V6GeSb [Pm-3]
functional: r2SCAN
Fermi-level density of states: 1.00 per eV per atom

Y2SiS5 [P21/c]
functional: r2SCAN
elastic stiffness constant C44: 30.8 GPa
elastic stiffness constant C55: 31.4 GPa
elastic stiffness constant C66: 39.0 GPa
elastic stiffness constant C15: -11.0 GPa
elastic stiffness constant C25: 8.6 GPa
elastic stiffness constant C35: 1.9 GPa

Y2Rh2Ge [C2/c]
functional: r2SCAN
modulus of rigidity: 34.0 GPa
tensile modulus: 92.6 GPa
Poisson's ratio σ: 0.36
mass per unit volume: 7.65 g/cm3
B: 113 GPa
A_U: 0.98

Au1 Ni2 Zn8 [C2/m, No. 12]
functional: r2SCAN
ΔH_f: -0.16 eV per atom

Al3 La6 Ni4 Ru1 Sn1 [P-6m2, No. 187]
functional: r2SCAN
average La Bader charge: 1.20 e
average Ni Bader charge: -1.29 e
average Ru Bader charge: -1.25 e
average Al Bader charge: 0.33 e
average Sn Bader charge: -1.81 e

NaAlSi3O8 [Pc]
functional: r2SCAN
ΔH_f: -3.01 eV per atom
experiment: NaAlSi3O8 (analbite, P-1): formation enthalpy -3923.6 kJ/mol, or -3.1281 eV/atom (298 K)

RbPbVS4 [P21/m]
functional: r²SCAN+rVV10
zz component of the V electric-field-gradient tensor in its principal axis system: -1.70 ×10²¹ V/m²
vanadium electric field gradient (EFG) asymmetry parameter: 0.28
magnitude of C_Q(V): 2.14 MHz
highest V NQR frequency: 0.456 MHz

C13H9Fe2NO6S [P-1, No. 2]
functional: r²SCAN+rVV10
hull distance: 296 meV/atom
cohesive energy E_c: 5.22 eV per atom
mass per unit volume: 1.91 g/cm3

Ca1 P1 Pd2 [Pnma, No. 62]
functional: r2SCAN
mean imaginary part of the interband dielectric function from 800 to 2500 nm: 19

Na3 O8 Pd1 Sc3 [R-3m, No. 166]
functional: r2SCAN
ab-plane hole mass: 1.6 m_0
c-axis hole effective mass: 26 m_0

PrPdHg [P-62m]
functional: r2SCAN
elastic stiffness constant C11: 125 GPa
elastic stiffness constant C12: 72.4 GPa
elastic stiffness constant C13: 72.1 GPa
elastic stiffness constant C33: 105 GPa
elastic stiffness constant C44: 33.4 GPa

La2YNi2B2N3 [I4/mmm]
functional: r2SCAN
zz component of the B electric-field-gradient tensor in its principal axis system: -1.44 ×10²¹ V/m²
boron electric field gradient (EFG) asymmetry parameter: 0.00
magnitude of C_Q(B): 1.41 MHz
highest B NQR frequency: 0.705 MHz

sulfur dioxide [Aea2, No. 41]
functional: HSE06
calculated minimum vertical gap between the valence and conduction bands: 4.87 eV
calculated band gap with SOC: 4.09 eV

Ba1 In4 Ru1 [Pmma, No. 51]
functional: r2SCAN
N_5d(E_F) of Ba in states/(eV·Ba atom): 0.45
N_4d(E_F) of Ru in states/(eV·Ru atom): 1.10
N_5s(E_F) of In in states/(eV·In atom): 0.039
N_5p(E_F) of In in states/(eV·In atom): 0.42

Ba3 Ce1 N6 Th2 [C2/m, No. 12]
functional: r2SCAN
hull distance: 33 meV/atom
cohesive energy E_c: 5.57 eV per atom
mass per unit volume: 7.80 g/cm3
heat of formation with spin-orbit effects included: -1.346 eV per atom

Ru1 Sb1 Te1 [P2_1, No. 4]
functional: r2SCAN
elastic stiffness constant C46: -22.5 GPa

full-Heusler Ru2TiSi
functional: r²SCAN shifted to the HSE06 gap
direct absorption coefficient at 589 nm: 14 per μm
theoretical maximum power conversion efficiency of a 0.5 μm thick solar cell from direct absorption: 15.1 %

Au2 Pd1 Sb6 [P-31m, No. 162]
functional: r²SCAN+rVV10
width of the hyperbolic region: 0.00 eV
mean imaginary part of the interband dielectric function from 800 to 2500 nm: 59

Cs2H2P2O7 [C2/c]
functional: HSE06
calculated minimum vertical gap between the valence and conduction bands: 7.06 eV
calculated band gap with SOC: 7.06 eV

Ge6 Ir1 Pt1 S2 [P-1, No. 2]
functional: r2SCAN
bulk modulus B_0: 103 GPa

O7 Sb1 Sc1 Y2 [Imma, No. 74]
functional: r2SCAN
conduction-band density-of-states effective mass: 0.57 m_0
electron effective density of states (Nc) at 300 K: 1.1e+19 per cm³
splitting between the lowest and second-lowest conduction bands: 0.75 eV
hole effective mass: 1.2 m_0
hole DOS effective mass: 1.6 m_0
effective DOS N_v (T = 300 K): 5e+19 per cm³

Mg3 Pd12 Pt1 [P4/mmm, No. 123]
functional: r2SCAN
CIELAB lightness L*: 83
colour parameter a*: 3
b* (CIELAB color): 3
C*: 4

Pd7 Sb2 Y1 [I4/mmm, No. 139]
functional: r2SCAN
modulus of rigidity: 33.2 GPa
tensile modulus: 91.8 GPa
Poisson's ratio σ: 0.38
mass per unit volume: 9.69 g/cm3
B: 130 GPa
A_U: 2.0

Fe2Rh3 [C2/m]
functional: r2SCAN
maximum spin moment within an atomic sphere: 3.24 μB